r2SCAN meta-GGA predicts that a substitutional chlorine impurity (Cl_O) in an amorphous oxide of In and Ga in the atomic ratio 1:1 (Fermi level at the conduction band minimum, against ½Cl2 and ½O2) (remark: a learned potential made the glass; not checked against measurements) has a standard deviation over sites of the formation energy (charge +1) of 0.22 eV. rev-vdW-DF2 predicts that CH2 on CH3-precovered Mo(110) (5.3 CH3/nm²) (1.12 nm² cell) (remark: the layer rearranges into a higher form than its reference, and a lower one may exist) has a net Bader charge on the adsorbate of -0.85 e, a work function change on adsorption of 0.13 eV and a highest harmonic wavenumber of the adsorbate of 2940 cm-1. PBE0-D3(BJ) on r2SCAN+rVV10 geometries predicts that the reaction Si-C + HCl → Si-Cl + H-C of one molecule with one Si-C bond in a-SiCN:H (39 at.% H, Si36N22C28H54) (at one 1.87 Å bond picked as typical, with the attacked Si bonded to 1 N and 3 C, and the leaving C to 2 H and 2 Si at angles of 105°, 113° and 117° to the bond) (remark: barely checked against measurements; the glass is a bond-switching model; probably about 0.2 eV too low, to judge by coupled cluster on molecules; the highest of 2 saddles) has a transition-state energy (relative to the free gas and the empty glass) of 1.78 eV and an activation barrier (from the molecule's lowest state beside the bond) of 2.15 eV. HSE06 hybrid DFT predicts that Tc on Ga's site in InGaZnO4 [P2/m] (Ga and Zn ordered in rows, charge +2, spin 1, about Cs symmetry, nucleus: O with 1 Tc at 1.83 Å, 1 Ga at 2.01 Å and 1 Zn at 2.11 Å, 1.83 Å from the atom with the most spin, mean of 2 alike) has a principal ¹⁷O hyperfine value (smallest in size) of 4.75 MHz, a principal ¹⁷O hyperfine value (middle in size) of 7.01 MHz, a principal ¹⁷O hyperfine value (largest in size) of -24.2 MHz and a core-polarization part of the isotropic ¹⁷O hyperfine coupling of 5.99 MHz. r2SCAN on PBEsol geometries gives a random distribution of interstitial boron in Ru [P6_3/mmc] (3.1 per 100 lattice sites) a rough share of the projected density of states at the Fermi level (on Ru) of 100 % and a rough share of the projected density of states at the Fermi level (on B) of 0.0 %. HSE06+rVV10 on r2SCAN+rVV10 geometries gives one Co atom on an ideal, vacancy-free GaS ML membrane (freestanding) (remark: the same calculation in r2SCAN+rVV10 missed its lab check) a binding energy (at its deepest site, against the free atom, positive if bound) of 2.50 eV and an energy relative to the free atom (at the transition state for passing through) of -0.57 eV. r2SCAN+rVV10 predicts that (0001)-oriented wurtzite AlN between short-circuited oxygen-terminated IrO2(101) electrodes (8 cation planes thick, rutile IrO2 strained to fit the film, single domain, polarized from bottom to top, with one N moved from the film's outermost layer into the electrode at the bottom interface, one per 50 Å², neutral cell, planes counted from the interface that the polarization points away from) (remark: not checked against measurements; an electrode reconstructed; the vacancy moved or changed its form; the defect is spread over several sites) has a defect-induced band shift relative to the Fermi level in cation plane 1 of 0.10 eV, a defect-induced band shift relative to the Fermi level in cation plane 2 of 0.12 eV, a defect-induced band shift relative to the Fermi level in cation plane 3 of 0.11 eV, a defect-induced band shift relative to the Fermi level in cation plane 4 of 0.09 eV, a defect-induced band shift relative to the Fermi level in cation plane 5 of 0.07 eV and a defect-induced band shift relative to the Fermi level in cation plane 6 of 0.05 eV. r2SCAN on r2SCAN+rVV10 geometries predicts that the adsorbed product of the step Al-O-H* + Hf(NMe2)4 → Al-O-Hf(NMe2)3* + HNMe2 (earlier: AlMe3 monomer binds at O-H and loses Me as CH4, then H2O replaces the grafted group's Me with OH, releasing CH4 (twice)) on low-cristobalite SiO2 (101) facet terminated by single silanols at 4.9/nm² (coverage 0.61 per nm²) (remark: the product may have lower forms) has a shift of the vacuum level by the adsorbate (relative to the adsorbate-free surface) of -0.61 eV. HSE06 (relaxed in HSE06) gives N on O's site in amorphous In-Ga-Zn oxide (In:Ga:Zn = 2:1:2) (at an O site originally bonded to Ga at 1.80 Å, Zn at 1.96 Å, In at 2.10 Å) (remark: a learned potential made the glass; not checked against measurements, and a related check on crystals missed; one site in one model) an effective correlation energy U of 0.67 eV. HISS + transition-state theory with r2SCAN prefactors gives a-In-Ga-O (In:Ga = 1:2) containing an H_i defect (180-atom sample no. 6) (remark: a learned potential made the glass; the activation energy is too high, to judge by measurements) a log10 of the defect's diffusivity in cm²/s (charge +1, at 100 °C) of -18.2, a log10 of the defect's diffusivity in cm²/s (charge +1, at 200 °C) of -14.7, a log10 of the defect's diffusivity in cm²/s (charge +1, at 300 °C) of -12.4 and a log10 of the defect's diffusivity in cm²/s (charge +1, at 400 °C) of -10.7. binary-encounter-Bethe (BEB) theory on Hartree-Fock orbitals with an ωB97M-V threshold gives gaseous LaCl3(C2H4) (name: trichloro(ethylene)lanthanum) (remark: not checked against measurements; Hartree-Fock's electronic state may differ from DFT's) a total electron-impact ionization cross section at 100 eV of 18.3 Å², a total electron-impact ionization cross section at 200 eV of 14.2 Å², a total electron-impact ionization cross section at 500 eV of 8.16 Å² and a total electron-impact ionization cross section at 1000 eV of 4.91 Å². r2SCAN+rVV10 predicts that the reaction Sc* + 3 F* + CH4(g) → Sc vacancy + ScF2(CH3)(g) + HF(g) at a top Sc atom (originally bonded to 5 F) on 5-coordinated surface site of ScF3 (100) (1.62 nm² cell) (remark: this method missed its lab check on which materials etch; the vacancy's form may be peculiar to r2SCAN+rVV10) has an overall reaction energy per atom removed of 8.07 eV. PBEsol on r2SCAN+rVV10 geometries predicts that TiO2 (anatase, 8 f.u.) with Ti partially replaced by 1 Sc and 1 Sb (lowest arrangement found, stress-free, space group Cm, the ideal anatase cell's axes a ≤ b) (remark: not checked against measurements) has a mean Born effective charge of Ti along a of 6.20 e, a mean Born effective charge of Ti along b of 6.10 e, a mean Born effective charge of Ti along c of 5.38 e, a mean Born effective charge of Sc along a of 4.50 e, a mean Born effective charge of Sc along b of 4.13 e and a mean Born effective charge of Sc along c of 4.12 e. r2SCAN meta-GGA predicts that an O vacancy holding one H in amorphous In-Ga-Zn oxide (In:Ga:Zn = 3:2:1) (charge 0, with H bonded to In at 2.02 Å, In at 2.16 Å, In at 2.32 Å, and 2.53 Å from the nearest O) (remark: a learned potential made the glass) has a Bader charge of H of -0.49 e. r2SCAN+rVV10//rev-vdW-DF2 predicts that EtCpH adsorbed on Si-terminated IrSi(011) (axes b < a < c) (EtCpH: 1-ethylcyclopentadiene) (remark: the same calculation in rev-vdW-DF2 missed its lab check) has an adsorption energy (negative if bound) of -2.37 eV and a formation energy (against CH4(g) and H2(g)) of 5.65 eV. r2SCAN (VASP) gives Al-site P at the (111) ISF in Al [Fm-3m] (remark: this method missed its lab check) a change in the fault energy per 1% of sites (estimated for a dilute random solution) of -7.8 mJ/m².